Computed values

tetragonal MnZn2CuS4 in I-42m by DFT-r2SCAN → rms displacement at 298 K (Cu, c) 0.106 Å, rms displacement at 298 K (Cu, perpendicular to c) 0.125 Å, rms displacement at 298 K (Zn, c) 0.111 Å, rms displacement at 298 K (Zn, perpendicular to c) 0.114 Å, rms displacement at 298 K (Mn, c) 0.099 Å, rms displacement at 298 K (Mn, perpendicular to c) 0.113 Å